DFT results

formula; space group; case; functional; remark; result; experiment
In2ScBN4; Cm; -; DFT (PBEsol); doubtful; "mean electronic dielectric constant ε∞ 8.343; polarization-averaged long-wavelength refractive index 2.889"; -
corundum-type In2O3; -; +2.4% equibiaxial strain in (0001); DFT (PBE); doubtful; "mean electronic dielectric constant ε∞ 5.843; polarization-averaged long-wavelength refractive index 2.417"; "unstrained In2O3 (Ia-3): electronic permittivity = 3.95; unstrained In2O3 (cubic, Tl2O3 type, Ia-3): refractive index = 2.08 (at 589.3 nm)"
tetragonal Zn3SeTe2; No. 119; -; DFT (PBEsol); doubtful; "mean electronic dielectric constant ε∞ 8.969; polarization-averaged long-wavelength refractive index 2.995"; -
orthorhombic RuSe2; No. 58; -0.8% strain applied along the [010] axis; DFT (PBEsol); doubtful; "mean electronic dielectric constant ε∞ 19.48; polarization-averaged long-wavelength refractive index 4.413"; -
trigonal BAlN2; No. 156; -; DFT (r2SCAN); -; "mean electronic dielectric constant ε∞ 4.553; polarization-averaged long-wavelength refractive index 2.134; refractive index difference ne − no -0.007"; -
trigonal Ga6P5As; No. 156; sheared by +6.75% between the [0001] and [1-100] axes; DFT (PBEsol); doubtful; "mean electronic dielectric constant ε∞ 10.90; polarization-averaged long-wavelength refractive index 3.302"; -
trigonal ordered Hg0.5Mg0.5S; No. 156; +2% strain along the [0001] axis, no transverse cell relaxation; DFT (PBE); doubtful; "mean electronic dielectric constant ε∞ 6.667; polarization-averaged long-wavelength refractive index 2.582"; -
cubic AlB3P4; No. 215; -; DFT (PBEsol); doubtful; mean electronic dielectric constant ε∞ 10.11; -
cubic BaH2; No. 225; -; DFT-LDA; -; mean electronic dielectric constant ε∞ 4.036; -
trigonal CaH2O2; No. 164; +3% equibiaxial strain in (0001); DFT-LDA; -; "mean electronic dielectric constant ε∞ 2.777; polarization-averaged long-wavelength refractive index 1.666; refractive index difference ne − no -0.091"; "unstrained CaH2O2 (P-3m1): refractive index = 1.574 (at 589 nm); unstrained CaH2O2 (portlandite, P-3m1): size of the birefringence = 0.029 (optically negative)"
rhombohedral LiYF2I2; No. 160; -; PBE+D3(BJ); -; "mean electronic dielectric constant ε∞ 3.557; polarization-averaged long-wavelength refractive index 1.886"; -
Y2InN3; I4/mmm; -; DFT (PBEsol); doubtful; mean electronic dielectric constant ε∞ 10.79; -
rhombohedral BaTiO3; R3m; -1% uniaxial strain along [0001]; DFT (PBE); -; "mean electronic dielectric constant ε∞ 5.603; polarization-averaged long-wavelength refractive index 2.367; refractive index difference ne − no -0.143"; unstrained BaTiO3 (P4mm): electronic permittivity = 5.8 (square of refractive index), refractive index = 2.365 (at 546 nm), size of the birefringence = 0.064 (single crystal, at 600 nm)
tetragonal ordered Mg0.5Zn0.5O; No. 123; -; DFT (PBEsol); -; mean electronic dielectric constant ε∞ 4.223; -
trigonal GaAl2PAs2; No. 156; (0001) biaxial strain, ε∥ = +2%, ε⊥ = 0; DFT (PBEsol); doubtful; "mean electronic dielectric constant ε∞ 10.72; polarization-averaged long-wavelength refractive index 3.274"; -
rock-salt CsCl; No. 225; -; DFT (PBEsol); -; "mean electronic dielectric constant ε∞ 2.505; polarization-averaged long-wavelength refractive index 1.583; refractive index difference ne − no 0.000"; "refractive index = 1.534 (B1, at 589 nm, high-temperature form); CsCl (phase not stated): electronic permittivity = 2.6 (from n squared)"
tetragonal Al3As2Sb; No. 119; -; DFT (PBEsol); doubtful; "mean electronic dielectric constant ε∞ 10.95; polarization-averaged long-wavelength refractive index 3.309"; -
trigonal BaCa2S3; No. 164; -; AM05; -; mean electronic dielectric constant ε∞ 5.252; -
chalcopyrite MgSiN2; No. 122; -; DFT (PBEsol); -; mean electronic dielectric constant ε∞ 4.541; -
tetragonal ordered Ge0.5Si2.5N4; No. 82; +1.5% equibiaxial strain in (100); r²SCAN+D3(BJ)-ATM; -; "mean electronic dielectric constant ε∞ 4.557; polarization-averaged long-wavelength refractive index 2.135"; -
ScGaAlN3; I4mm; -3% biaxial strain in the (001) plane, other dimensions held; DFT (PBEsol); doubtful; "mean electronic dielectric constant ε∞ 12.47; polarization-averaged long-wavelength refractive index 3.531"; -
rhombohedral K4ZnSbAs; No. 160; -; DFT (PBE); doubtful; mean electronic dielectric constant ε∞ 5.205; -
Ti2N2O; Cmc21; -; DFT (PBE); -; "mean electronic dielectric constant ε∞ 5.993; polarization-averaged long-wavelength refractive index 2.448"; -
orthorhombic CsCaI2Br; No. 47; +1% equibiaxial strain in (001); DFT (PBEsol); -; mean electronic dielectric constant ε∞ 3.499; -